DFT results

- In2Al2AsP2Sb (space group Pm): HSE06 theoretical band gap 1.05 eV